DFT results

Crystal	System	Functional	Remark	Result
Cl-terminated Ge(100)-(2×1), one Cl per dimer atom, after substituting F for 4.7 Cl per nm²	reaction Cl(surface) + HF(g) → F(surface) + HCl(g), 1.28 nm² cell	rev-vdW-DF2//r2SCAN+rVV10	r2SCAN+rVV10 missed its lab check on metals	average reaction energy from zero to this coverage 0.37 eV; incremental reaction energy, averaged from 3.1 per nm² up to this coverage 0.36 eV
initially bare tetragonal SrTiO3(001), TiO2-ended, after replacing 7.4 O per nm² by S	reaction O(surface) + 1/2 S2(g) → S(surface) + 1/2 O2(g), 1.21 nm² cell	HSE06//r2SCAN+rVV10	not checked against measurements; a rebuilt layer, which a real surface needn't reach	average reaction energy from zero to this coverage 1.71 eV
initially bare Ir(100), after adsorbing 20.4 O per nm²	reaction O(g) → O(surface), 1.18 nm² cell	rev-vdW-DF2//r2SCAN+rVV10	r2SCAN+rVV10 missed its lab check; a rebuilt layer, which a real surface needn't reach; r2SCAN+rVV10's magnetism here may be an artefact; this coverage is unstable against its neighbours, or a lower structure was missed	average reaction energy from zero to this coverage -4.42 eV
Cl-substituted OH/Si(111) (one OH atop each outermost Si, 2.6 OH per nm² replaced)	reaction OH(surface) + 1/2 Cl2(g) → Cl(surface) + 1/2 O2(g) + 1/2 H2(g), 1.15 nm² cell	rev-vdW-DF2//r2SCAN+rVV10	r2SCAN+rVV10 missed its lab check on metals	average reaction energy from zero to this coverage 1.37 eV
4H-SiC(000$\bar{1}$) with one H per top C atom, after an uptake of 24.4 O nm⁻²	reaction H2O(g) → O(surface) + H2(g), 0.98 nm² cell	HSE06//r2SCAN+rVV10	r2SCAN+rVV10 missed its lab check on metals; a rebuilt layer, which a real surface needn't reach; on the hexagonally stacked one of this polytype's two terraces	average reaction energy from zero to this coverage -0.40 eV
initially bare Ag(111), after adsorbing 10.4 S per nm²	reaction H2S(g) → S(surface) + H2(g), 0.86 nm² cell	r2SCAN+rVV10	this method missed its lab check; a rebuilt layer, which a real surface needn't reach	average reaction energy from zero to this coverage -0.41 eV
initially bare Au(100), after adsorbing 8.9 S per nm²	reaction H2S(g) → S(surface) + H2(g), 1.34 nm² cell	RPBE//r2SCAN+rVV10	r2SCAN+rVV10 missed its lab check; a rebuilt layer, which a real surface needn't reach	average reaction energy from zero to this coverage 0.18 eV
GaN (10$\bar{1}$0) slab, F-capped at every top Ga and H-capped at every top N, with 1.0 HF/nm² adsorbed	reaction HF(g) → HF(surface, split or whole), 0.99 nm² cell	r2SCAN+rVV10	not checked against measurements	average reaction energy from zero to this coverage -0.62 eV
originally bare a-Al$_{2}$O$_{3}$ slab with 9.9 S atoms/nm² substituted on O sites	reaction O(surface) + H2S(g) → S(surface) + H2O(g), 1.11 nm² cell	rev-vdW-DF2//r2SCAN+rVV10	not checked against measurements; a rebuilt layer, which a real surface needn't reach; one patch of a glass that a learned potential made; the slab may be too thin	average reaction energy from zero to this coverage 0.65 eV; incremental reaction energy, averaged from 7.2 per nm² up to this coverage 0.75 eV
initially bare hexagonal La$_{2}$O$_{3}$(0001) after adsorption of 1.7 HBr per nm²	reaction HBr(g) → HBr(surface, split or whole), 1.20 nm² cell	RPBE//r2SCAN+rVV10	not checked against measurements	average reaction energy from zero to this coverage -1.38 eV; incremental reaction energy, averaged from 0.8 per nm² up to this coverage -1.54 eV
I-covered Rh(100) at a coverage of 10.5 I atoms/nm², starting from the clean surface	reaction I(g) → I(surface), 1.15 nm² cell	r2SCAN+rVV10	this method missed its lab check; a rebuilt layer, which a real surface needn't reach; its electronic state is in doubt; r2SCAN+rVV10's magnetism here may be an artefact	average reaction energy from zero to this coverage -2.85 eV
GaAs (110) surface, bare before adsorption, with 13.3 × 10¹⁴ Cl atoms/cm² adsorbed	reaction 1/2 Cl2(g) → Cl(surface), 1.35 nm² cell	RPBE//r2SCAN+rVV10	r2SCAN+rVV10 missed its lab check on metals; a rebuilt layer, which a real surface needn't reach	average reaction energy from zero to this coverage -1.26 eV; incremental reaction energy, averaged from 11.8 per nm² up to this coverage -1.08 eV